Computed values

compound & symmetry & method & remark & excess enthalpy over a mechanical mixture of C2/m Cs5HF4 and C2/m Cs5HBr4 [meV atom⁻¹] \\
\hline
Cs5HBr3F & Cm & hybrid DFT (HSE06) & doubtful: it includes the strain energy of another functional's geometry & 27.53 \\